Simulation summary

Within r²SCAN, a C dangling bond (backed by three Si, a C adatom over a second-layer C) with added NH2 near the interface of SiO2 on the polar faces of 4H-SiC (0.4 Å into the amorphous SiO2 from interface 1, the Si face, (0001), of 4H-SiC against SiO2) (remark: one site in one model; a lower structure may be missing; the passivant also bonds to other atoms; the defect moves or rebonds away from this site; its depth differs with its charge; the same calculation in HSE06 missed its lab check) is found to have a transition level above valence band of 4H-SiC (+1/0) of 1.45 eV.